vacuum-separated Hf0.5Zr0.5O2 (100) slab containing 8 cation planes and constructed from the tetragonal structure (space group P42/nmc), orientation referred to a 3.6 Å × 3.6 Å × 5.2 Å cell, cation planes alternately Hf and Zr, peroxide formed by adding 3 O per 37 Å² to each face | one-shot HSE06 on r²SCAN+rVV10 orbitals and geometries (remark: not checked against measurements) | energy of the crystal that it was cut from relative to the bulk monoclinic (P21/c) phase 125.5 meV per cation